Computed values

ordered InSe0.25S0.75 (space group Cm), -0.5% biaxial strain in the (100) plane by HSE06+D3(BJ) → average volume per atom 26.0 Å³/atom
Ga6Se5S (space group P3m1), at 6 GPa by MACE-MPA-0+D3(BJ) (machine-learned potential) → average volume per atom 21.1 Å³/atom
CdGaAlSSe3 (space group P1), -1% biaxial strain in the (001) plane by TM → average volume per atom 24.3 Å³/atom
CaAg2Se2 (space group P-3m1) by vdW-DF2 → average volume per atom 25.8 Å³/atom
KNaHfF6 (space group P312) by MS1 → average volume per atom 17.7 Å³/atom
BaScZn2Ge2 (space group P-3m1) by MACE-MPA-0 (machine-learned potential) → average volume per atom 22.4 Å³/atom
CuGaC4N4 (space group P-43m) by TPSS → average volume per atom 20.2 Å³/atom
BaLaN (space group P4/nmm) by AM05 → average volume per atom 31.0 Å³/atom